Computed values

We ran HSE06 on V_O near the interface of m-HfO2 (001) over amorphous SiO2 (0.8 Å from interface 2 on the m-HfO2 side, 2-fold Hf-coordinated site) (remark: one site in one model; one charge is only metastable; a lower electronic state wasn't relaxed; this method missed its lab check) and found that its VBM-referenced vertical level of monoclinic HfO2, charge -2 to -1 is 5.04 eV, its E_rel (q: -2 → -1, after the vertical transition) is 0.88 eV and its total mass-weighted displacement, -1/-2 is 3.9 amu^½ Å.